Calculated properties

## (111) face of TiN with a full O adlayer, one-third H-capped, occupying the positions of the missing next N layer, surface Ti atom (bonded to 3 O, and to 2 O of the adsorbate; 0.8 Å above the adsorbate-free surface's top heavy atom) beside intact adsorbed O2, coverage 1.08 per nm²
PBEsol ΔSCF on r2SCAN+rVV10 geometries results
remark: its lab check passed, but had no case like this; an idealized termination; its calibration, in a metal, may not carry over; at best metastable, as a reacted form is lower; a bond of the surface opens
core-level Ti 2p3/2 binding energy (from the Fermi level, calibrated to one measured line): 455.86 eV